DFT results

crystal	symmetry	case	theory	remark	result
MgF2(110) facet	-	ligand transfer F* + SOCl2 → Cl* + SOFCl, which hands Cl to a top Mg atom (originally bonded to 5 F), 1.58 nm² cell	HSE06-D3(BJ)//r2SCAN+rVV10	r2SCAN+rVV10 missed its lab check on barriers; a lower path may exist; the product has a lower form	max_(i<j) (E_j − E_i) along the reaction path, including desorption 2.14 eV
a-Ga2O3	-	O atom (bonded to 3 Ga at 1.84 to 1.87 Å), defect-free, quenched sample 6	r2SCAN with semicore states	such values missed their lab check; a learned potential made the glass	¹⁷O quadrupole coupling C_Q (eQV_zz/h) 5.04 MHz
alpha-quartz GeO2	P3121	Nb on Ge's site	HSE06	-	shortest Nb–O separation, defect charge +1 1.83 Å; off-centre displacement of the Nb atom at charge +1 0.06 Å; shortest Nb–O separation, defect charge -1 1.88 Å; off-centre displacement of the Nb atom at charge -1 0.21 Å
titanium disilicide	Cmcm, no. 63	Re_Si center, the lowest of the inequivalent sites	r²SCAN	-	Re Bader charge -0.84 e; magnetic moment on the Re atom 0 μB; relaxation volume 5.5 Å³; d_min(Re-Si) 2.50 Å; d_min(Re-Ti) 2.55 Å
AlN(0001), with three F for every four top Al atoms	-	Cl atom (bonded to Al, and to Al of the surface; Cl-Al 2.56 Å, Cl-surface Al 2.21 Å) of intact adsorbed AlCl3, coverage 1.00 per nm²	r2SCAN ΔSCF on r2SCAN+rVV10 geometries	its lab check passed, but had no case like this; the slab has an unscreened polarization field; partly dissociated, with a bond stretched by over 18%; the slab's own field lowers the top's lines by roughly 0.55 eV against the substrate's; at best metastable, as a reacted form is lower; a bond of the surface opens	binding energy E_b of the chlorine 2p3/2 level with respect to the vacuum level of the surface without adsorbates (calibrated to one measured line) 205.30 eV
wurtzite CdS (P63mc) with Cl on 1.39% of the S sites (2.8×10²⁰ cm⁻³)	-	periodic array of neutral dopants, at the undoped r2SCAN+rVV10 lattice, no spin-orbit coupling	LAK on r2SCAN geometries	not checked against measurements	E_F − E_C (undoped host with the same number of electrons in jellium) 0.625 eV
the aqueous cleavage of the Si-Si bond of SiHF2-SiH3 (a cluster model of silicon) by water (helped by NH3)	-	3 further explicit waters, etchant at 1 mol/L, associative path	ωB97M-V/SMD//B3LYP-D4	this method missed its lab check	largest free energy barrier at 25 °C measured from the reactants or any preceding minimum 53.8 kJ mol⁻¹; log10 of the Eyring rate constant per bond (s⁻¹) at 25 °C and 1 M etchant 3.4; log10 of the dilute-limit bimolecular TST rate constant per bond in M⁻¹ s⁻¹ at 25 °C 7.5
diffusion of the interstitial Al along the Σ3 (111)[1-10] symmetric tilt grain boundary in rock-salt TiN	-	-	GGA-PBEsol	not checked against measurements	barrier height for diffusive migration along [1-10] 1.65 eV; barrier height for diffusive migration along [11-2] 1.65 eV; lowest-direction migration energy relative to bulk -0.23 eV; migration barrier in the easiest direction minus the bulk's, plus the segregation energy -0.40 eV
α-cristobalite SiO2(101) with single silanols (one OH per surface Si) at 4.9 per nm²	-	reaction O-H* + V(NEtMe)4 → O-V(NEtMe)3* + HNEtMe (first ligand exchange), 1.63 nm² cell	ωB97M-V//r2SCAN+rVV10	r2SCAN+rVV10 missed its lab check on barriers; a barrierless path may exist; a higher saddle may lie on the way; other bonds change too; the saddle covers only a later part of the step; the saddle covers only part of the step	reverse activation barrier measured from the adsorbed final state 0.80 eV
bare W(110) slab	-	one impact of a neutral 25 eV Kr atom, incident along the normal, on a line that passes 0.87 Å from W at the top and 0.84 Å from W 2.1 Å below the top, slab at 0 K, depths below the host's highest atom, negative above it	r2SCAN molecular dynamics	one trajectory, not a mean	potential energy change at 1.3 fs -0.04 eV; potential energy change at 9.8 fs -0.03 eV; potential energy change at 18.4 fs 0.15 eV; potential energy change at 27 fs 1.13 eV; potential energy change at 36.2 fs 7.33 eV; potential energy change at 42.9 fs 15.12 eV
hafnon (hafnium silicate)	-	P_Si-Al_Si associate, charge 0	r²SCAN	-	Bader atomic charge at a single O site (distance to defect centre: 3.5 Å) -1.42 e; mean Bader charge on 2 Hf atoms at 4.1 Å from the defect centre 2.74 e; Bader atomic charge at a single O site (distance to defect centre: 4.1 Å) -1.49 e; Bader atomic charge at a single O site (distance to defect centre: 4.2 Å) -1.48 e
Si(100)-(2×1):H with one H per dimer atom	-	etch step (*Si)2(*SiH)SiF + HF(g) + H2O(g) → (*Si)(*SiH)SiF2 + *SiH + H2O(g) (HF breaking the Si-Si back bond, with H2O as the proton's relay; doped with P; P in place of a subsurface Si, two bonds from the site), 1.18 nm² cell	HSE06-D3(BJ)//r2SCAN+rVV10	r2SCAN+rVV10 missed its lab check on barriers; a state is metallic, and so sensitive to the k-mesh; for very heavy doping, and the dopant's effect is uncertain by about 0.1 eV; its electronic state is in doubt	activation barrier relative to the adsorbed reactants 1.45 eV; E_TS (relative to separated reactants) 0.62 eV
Ir(CH2CHCHCH2)Cp adsorbed on Ir(100)	-	-	r2SCAN+rVV10//rev-vdW-DF2	the same calculation in rev-vdW-DF2 missed its lab check on binding energies	harmonic ΔG_ads at 200 °C, 10 Pa -0.61 eV; harmonic ΔG_ads at 300 °C, 10 Pa -0.34 eV; harmonic ΔG_ads at 400 °C, 10 Pa -0.07 eV
bare anatase TiO2(101)	-	surface Ti atom (bonded to 5 O, and to O of the adsorbate; 0.7 Å below the adsorbate-free surface's top heavy atom) beside intact adsorbed CF3COOH, coverage 0.86 per nm²	HSE06 ΔSCF on r2SCAN+rVV10 geometries	its lab check passed, but had no case like this; less sure for a transition metal in a compound	XPS chemical shift of Ti 2p3/2 from the substrate component 0.10 eV
Si dangling bond (backed by three O) with added OH near the interface of SiO2 on Si(001) (model 2)	-	2.6 Å into the amorphous SiO2 from interface 1	HISS	one site in one model; shallow levels aren't counted; a lower structure may be missing; its depth differs with its charge	charge state stable for all Fermi levels in the Si band gap 0.00 e
hexagonal lanthanum oxide	-	N_O-Ge_La associate, charge +3, spin 1/2, on the O site with 4 La at a mean 2.39 Å, about C1 symmetry, nucleus: N with 1 O at 1.35 Å, 1 Ge at 1.91 Å and 2 La at 2.71 to 2.86 Å, part of the defect and with the most spin	DD-PBE0 on HSE06 geometries	-	isotropic hyperfine parameter A_iso of ¹⁴N 26.6 MHz; axial part b of the ¹⁴N hyperfine interaction (A∥ = a_iso + 2b) 32.8 MHz; integrated spin magnetization in the atom's Voronoi volume 0.633 electrons
ordered Si0.5Ge0.5	F-43m, no. 216	silicon recoil atom, bonded to 4 Ge, 144-atom cell at 0 K, kicked along [-1 0.15 0.55], 46° from pointing at a bonded neighbour, on a line that passes 1.1 Å from the Ge atom 4.5 Å ahead, one trajectory after a recoil of 29.7 eV	r2SCAN molecular dynamics	-	displacement of the primary knock-on atom from its lattice site at 3.97 fs 0.56 Å; displacement of the primary knock-on atom from its lattice site at 4.78 fs 0.67 Å; displacement of the primary knock-on atom from its lattice site at 7.29 fs 1.01 Å; displacement of the primary knock-on atom from its lattice site at 10.8 fs 1.45 Å; displacement of the primary knock-on atom from its lattice site at 16.22 fs 2.11 Å; displacement of the primary knock-on atom from its lattice site at 25.18 fs 3.08 Å
ordered Ga0.75Al0.25P	P-43m, no. 215	Ni_Ga center, an ordered alloy	HSE06	this method missed its lab check	maximum stable charge state 0.00 e; lower limit of the stable charge states -2 e
the reaction CHCC* → CCC* + H* on Co/Si-terminated CoSi2(110)	-	-	RPBE//rev-vdW-DF2	not checked against measurements	reaction energy E_rxn, non-interacting separate adsorbates 0.93 eV
an O vacancy with added Cl near the interface of HfO2/SiO2 on Si(001)	-	0.1 Å into the amorphous SiO2 from interface 1, the upper (001) face of Si against SiO2	HSE06	one site in one model; one charge is only metastable; the passivant doesn't stay bonded at the defect; its depth differs with its charge; this method missed its lab check	E(+1/-1) − E_V, with E_V of Si -0.58 eV
clean (111) surface of platinum	-	surface Pt atom (bonded to 9 Pt, and to F of the adsorbate; 0.1 Å above the adsorbate-free surface's top heavy atom; one of 2 alike) beside reacted NF3 (split into FN (on Pt) and 2 × F (on Pt)), coverage 0.94 per nm²	PBEsol ΔSCF on r2SCAN+rVV10 geometries	its lab check passed, but had no case like this; other products may be lower	BE(Pt 4f7/2) relative to the Fermi edge with single-line experimental calibration 71.42 eV; XPS chemical shift of Pt 4f7/2 from the substrate component 0.36 eV
the reaction Rh(acac)(CO)2* → Rh(acac)(CO)* + CO* on Rh(100)	-	acac: acetylacetonate	harmonic transition-state theory on rev-vdW-DF2	this method missed its lab check on barriers	log10 of the forward rate coefficient in s⁻¹ at 200 °C 10.5; log10 of the forward rate coefficient in s⁻¹ at 300 °C 10.9; log10 of the forward rate coefficient in s⁻¹ at 400 °C 11.2; log10 of the backward rate constant in site⁻¹ s⁻¹ at 300 °C and unit coverages 9.6; common logarithm of the reaction probability per molecule striking the surface from the gas at 300 °C 0.0
InGaZnO4	P2/m	Li on Zn's site next to Mg on Zn's site, Ga and Zn ordered in rows, charge 0, spin 1/2, about C1 symmetry, nucleus: Mg with 5 O at 1.97 to 2.17 Å, part of the defect, 4.1 Å from the atom with the most spin	DD-PBE0 on HSE06 geometries	-	²⁵Mg quadrupolar coupling constant C_Q -2.62 MHz; integrated spin magnetization in the atom's Voronoi volume 0.000 electrons
gallium arsenide	F-43m, no. 216	As-core undissociated 60° dislocation with Ni on the Ga site,, Burgers vector 1/2⟨110⟩, line along ⟨110⟩, glide plane (111), core structure: glide set, with a 5/7 ring and a single period, one defect per 16.0 Å of line	HSE06 on r2SCAN geometries	the same calculation in r2SCAN missed its lab check in Si; includes the potential of a charged line, which depends on the cell	binding energy to the dislocation in charge state -1 (positive = attractive) 0.42 eV